Compound & Symmetry & Case & Method & Remark & Equilibrium activation energy Q for diffusion via C vacancies in the Hf-rich limit, measured from its lowest-energy site [eV] & Q (V_C mechanism, equilibrium, C-rich, from the most stable site) [eV] \\
\hline
hafnium carbide (HfC) & Fm-3m & solute Sn atoms, rich limits from the elemental reference phases or the onset of spontaneous vacancy formation, neglecting secondary compound phases & PBEsol on r2SCAN geometries & the same calculation in r2SCAN missed its lab check & 3.32 & 6.97 \\